Calculations on TlYS2 (R-3m) with r2SCAN + spin-orbit coupling yield a Seebeck coefficient Sa of the undoped material at 900 K of 223 μV K⁻¹ and an undoped thermopower at 900 K with ∇T along c of 556 μV K⁻¹.

With HSE06 + spin-orbit coupling, we obtain for ullmannite-type IrSbSe (P213) a S (undoped, 900 K) of 457 μV K⁻¹.